Simulation summary

Q: What does r2SCAN with HSE06 band edges give for HfNi2Ga on top of InAlAs2 (001) (remark: this method failed its lab check)?
A: The electron barrier is 0.29 eV and the hole barrier is 1.07 eV.

Q: What does r2SCAN+rVV10 with HSE06 band edges give for rhombohedral RbNdO2 (0001) covered by hexagonal copper(II) sulfide (0001) (remark: this method failed a lab check: a barrier's change between two metals on one substrate; 4f levels left out)?
A: The electron barrier is 4.07 eV and the hole barrier is 0.72 eV.

Task: estimate the r2SCAN with HSE06 band edges result for GdSi on AlGaAs2(001) (remark: this method failed a lab check: a barrier's change between two contacts on one III–V crystal; this method failed a lab check: a barrier's change between two nitrides or other such compounds on Si or Ge; 4f levels left out).
Answer: electron barrier 0.67 eV and hole barrier 1.07 eV

Q: What does r2SCAN with HSE06 band edges give for diiron boride on top of 4H-SiC (000-1) (remark: this method failed its lab check)?
A: The electron barrier is 1.23 eV and the hole barrier is 1.91 eV.

Task: estimate the r2SCAN with HSE06 band edges result for ScRu on CdTe(001) (remark: this method failed its lab check).
Answer: electron barrier 0.21 eV and hole barrier 1.04 eV

Task: estimate the r2SCAN with hybrid band edges result for amorphous Ti0.9Be0.1O1.9 on GaN (remark: a learned potential made the glass; this method failed a lab check: barrier for electrons).
Answer: electron barrier 0.624 eV

Task: estimate the r2SCAN with HSE06 band edges result for titanium carbide on top of InGaAs2 (110) (remark: this method failed a lab check: a barrier's change between two contacts on one III–V crystal; this method failed a lab check: a barrier's change between two nitrides or other such compounds on Si or Ge).
Answer: electron barrier -0.18 eV and hole barrier 0.69 eV

Q: What does r2SCAN with HSE06 band edges give for dimolybdenum carbide on top of InAlP2 (001) (remark: this method failed a lab check: a barrier's change between two contacts on one III–V crystal; this method failed a lab check: a barrier's change between two nitrides or other such compounds on Si or Ge)?
A: The electron barrier is 1.10 eV and the hole barrier is 1.13 eV.